compound & symmetry & theory & Bader volume averaged over K sites [Å^3] & Bader volume averaged over Ag sites [Å^3] & Bader volume averaged over Cl sites [Å^3] \\
\hline
KAg2Cl3 & Cmcm & r2SCAN+rVV10 & 21.4 & 22.9 & 30.7 \\